First-principles data

Within DFT-HSE06, yttrium scandium indium nitride (YSc₂InN₄) [Pmm2] (-1% biaxial strain in the (010) plane) is found to have a calculated min. direct gap of 1.839 eV.